Crystal, Space group, Theory, ΔHf [eV atom⁻¹], expt.
PdPrSb2, P4/nmm, r²SCAN+rVV10, -0.95, -
Mn2Rb3GeBr9, P-3m1, r²SCAN+U+rVV10, -1.42, -
Zn6Cu2Pd, P-62m, r2SCAN, -0.15, -
Co7(TeO3)4Br6, C2/c, r²SCAN+U, -1.10, -
Sn2HgBaBr8, P-1, r²SCAN+rVV10, -1.11, -
Cs2RbCaF6, Fm-3m, r2SCAN, -2.95, -
HoPmO2Te, P21/m, r2SCAN, -3.25, -
In4CoMg, I4/mcm, r2SCAN, 0.01, -
YLiOTe, P4/nmm, r2SCAN, -2.44, -
ZnCoZrSc, P4mm, r2SCAN, -0.34, -
AgPtPS2, Cmc21, r2SCAN, -0.44, -
W3Ce2O12, C2/c, r²SCAN+U, -2.79, formation enthalpy -2.862 eV/atom